With DFT (r2SCAN), we obtain for AgAuZn3 (space group Pnma) a mean Bader charge (Ag) of -0.08 e, a mean Bader charge (Au) of -0.71 e and a mean Bader charge (Zn) of 0.26 e. With DFT (r2SCAN), we obtain for LaScZn2Al2 (space group #164) a volume of 20.8 Å³/atom.